Calculated properties

PET-OMat-S (machine-learned potential) gives the neutral point defect In_i in In5AlAs5Sb [#156] (36-atom host supercell, chemical potentials taken from the elemental phases) a defect formation enthalpy ΔH_f of 1.71 eV.
r²SCAN predicts that the point defect Cr_Cd in cadmium arsenide CdAs2 [#98] (1 out of 16) has an energy of substitution of 0.85 eV.
HSE gives a (100)-oriented surface of HfNb2Sn intermetallic [#11] (8.5 Å thick) a computed E_g of 0.00 eV.
PET-OMat-S (machine-learned potential) gives AgCuNiSn intermetallic [#166] an elastic stiffness c44 of 26.60 GPa, a ν (Hill average) of 0.384, an isotropic aggregate V_P of 4.026 km s⁻¹, a polycrystalline transverse sound velocity of 1.750 km s⁻¹ and a Debye characteristic temperature from elastic data of 236.8 K.
r²SCAN+SOC predicts that the point defect Sn_Ge in LaPd2GeSb [#67] (1 out of 6) has an electronic density of states near the Fermi level (within about 0.4 eV) of 0.415 states/eV per atom.
r²SCAN predicts that the (101) surface of BaAlGeF [P4/nmm] (3.9 Å film) has an ionization energy of 3.40 eV.
r²SCAN predicts that a (001)-oriented surface of nickel boride Ni2B [#62] (6.2 Å thick) has a specific surface energy of 2.33 J/m^2.
r²SCAN predicts that a (100)-oriented Ag2TeI4 surface [#87] (12.0 Å thick) has a mean nearest-neighbour distance of 2.828 Å, a z_max − z_min of the slab's atomic positions of 11.46 Å and a smallest interatomic separation of 2.745 Å.
HSE gives BaCo2Ga3 intermetallic [#63] an electronic density of states near the Fermi level (within about 0.4 eV) of 0.450 states/eV per atom.
HSE predicts that Ga4NbVP2O16 [#82] has a V/N of 18.1 Å³/atom.
PBEsol+D3(BJ) predicts that the point defect In_Ga (site 2 of 6) in Ga6As5Sb [#6] (1 out of 24) (remark: doubtful: it includes the strain energy of another functional's geometry) has an energy of substitution of 0.31 eV.
HSE gives a (0001)-oriented surface of Ca3Mg4 intermetallic [#176] (10.9 Å thick) a computed E_g of 0.00 eV.